Calculated properties

GGA-PBEsol predicts that the point defect V_K× in KNaS [P4/nmm] (24-atom simulation cell, with respect to the elemental phases) has a formation energy of 2.99 eV.

rMS-RPBEl gives the point defect S_Se× in a sheet of NbWS₃Se (36-atom simulation cell, with respect to the elemental phases) (remark: doubtful: it includes the strain energy of another functional's geometry) a formation energy of -0.28 eV.

GGA-PBEsol gives the point defect V_As× (8-fold site) in BaSrZnAs₂ [Cmc2₁] (30-atom simulation cell, with respect to the elemental phases) a formation energy of 3.06 eV.

r2SCAN+rVV10 predicts that the point defect V_S× (site 4 of 4) in Pb₃SnS₄ [Pm] (32-atom simulation cell, with respect to the elemental phases) has a formation energy of 2.16 eV.

OFR2 predicts that the point defect V_Mg× (site 3 of 3) in Mg₇Sb [P-6m2] (Mg-rich case, periodic cell with 48 atoms) (remark: doubtful: it includes the strain energy of another functional's geometry) has a formation energy of 0.61 eV.

GGA-PBEsol predicts that a neutral Ti-on-Zr antisite in Zr2Ti3C5 [R-3m] (40-atom cell, from the pure elements) has a formation energy of 0.06 eV.

HSE06 hybrid DFT predicts that a neutral Al vacancy (site 3 of 3) in Zr2CoAl8 [P4/mmm] (33-atom cell, from the pure elements) (remark: doubtful: it includes the strain energy of another functional's geometry) has a formation energy of 1.97 eV.

r2SCAN meta-GGA gives the point defect V_Au× in AuCuSi [F-43m] (24-atom simulation cell, with respect to the elemental phases) (remark: doubtful: the cell's symmetry or starting geometry may have kept it from a lower structure) a formation energy of 1.59 eV.

PET-OMat-S (machine-learned potential) gives the point defect V_Al× in Fe₂GaAl [P4/mmm] (32-atom simulation cell, with respect to the elemental phases) a formation energy of 2.06 eV.

DFT-LDA gives a neutral O vacancy (site 1 of 2) in Zr8NO3 [C2/m] (36-atom cell, from the pure elements) (remark: doubtful: it includes the strain energy of another functional's geometry) a formation energy of 6.38 eV.

HSE06 hybrid DFT gives a neutral C-on-Si antisite (site 1 of 3) in TiSi5C6 [R3] (48-atom cell, from the pure elements) (remark: doubtful: the cell isn't fully relaxed) a formation energy of 4.31 eV.

r2SCAN+D4 gives the point defect V_S× in FrAg₃S₂ [P-3m1] (36-atom simulation cell, with respect to the elemental phases) (remark: doubtful: it includes the strain energy of another functional's geometry) a formation energy of 2.50 eV.

PET-OMat-S (machine-learned potential) predicts that the point defect Ti_Bi× in Ti₄BiN₂S [P-6m2] (32-atom simulation cell, with respect to the elemental phases) has a formation energy of -0.34 eV.

LAK gives the point defect Pᵢ× in Hf₄Bi₂AsP [P-3m1] (32-atom simulation cell, with respect to the elemental phases) (remark: doubtful: it includes the strain energy of another functional's geometry) a formation energy of 3.35 eV.

r2SCAN meta-GGA gives the point defect Bᵢ× in Al₂BAs₃ [Imm2] (30-atom simulation cell, with respect to the elemental phases) a formation energy of 2.27 eV.

r2SCAN meta-GGA gives a neutral B interstitial in CaMg2Cu2 [C2/m] (45-atom cell, from the pure elements) a formation energy of 1.32 eV.

GAM gives a neutral Cu interstitial in InGa5P6 [P-4m2] (24-atom cell, from the pure elements) (remark: doubtful: it includes the strain energy of another functional's geometry) a formation energy of 2.45 eV.

r2SCAN meta-GGA gives the point defect V_Sb× (site 2 of 3) in Ga₆AsSb₅ [R3] (24-atom simulation cell, with respect to the elemental phases) a formation energy of 2.89 eV.

DFT-LDA gives the point defect Si_Co× (12-fold site) in Co₆ZrSi₄ [P-6m2] (33-atom simulation cell, with respect to the elemental phases) (remark: doubtful: it includes the strain energy of another functional's geometry) a formation energy of 0.96 eV.

AM05 predicts that a neutral Si interstitial in FeB-type HfSi [Pnma] (32-atom cell, Si-rich) (remark: doubtful: it includes the strain energy of another functional's geometry) has a formation energy of 3.98 eV.

r2SCAN meta-GGA gives the point defect V_S× (next to 2 Cd and 2 Zn) in CdZn₃S₂Te₂ [Pm] (32-atom simulation cell, with respect to the elemental phases) a formation energy of 3.06 eV.

HSE06 hybrid DFT gives the point defect V_Zn× (next to 12 Ni and 4 Zn) in ZrNi₈Zn₃ [P3m1] (36-atom simulation cell, with respect to the elemental phases) (remark: doubtful: it includes the strain energy of another functional's geometry) a formation energy of 2.06 eV.

rVV10 predicts that a neutral Mg interstitial in MgPb2SnTe4 [P2/m] (32-atom cell, from the pure elements) (remark: doubtful: it includes the strain energy of another functional's geometry) has a formation energy of 1.19 eV.

vdW-DF-C09 gives the point defect V_N× (site 2 of 3) in ScAl₅N₆ [P-4m2] (48-atom simulation cell, with respect to the elemental phases) (remark: doubtful: it includes the strain energy of another functional's geometry) a formation energy of 5.95 eV.